DFT results

| crystal | space group | functional | result |
|---|---|---|---|
| Sc2TiP3 | C2/m | r²SCAN | states at the Fermi level per eV per atom of its element (Sc 3d) 0.31; states at the Fermi level per eV per atom of its element (Ti 3d) 1.17; states at the Fermi level per eV per atom of its element (P 3p) 0.098 |
| Ag1 Ga1 Mg2 Te4 | I4̄2m | GW (G0W0@r²SCAN) | calculated least direct gap 2.57 eV; quasiparticle weight at valence top 0.77; quasiparticle weight at conduction bottom 0.79; calculated band gap with spin-orbit coupling 2.37 eV; calculated least direct gap with spin-orbit coupling 2.37 eV |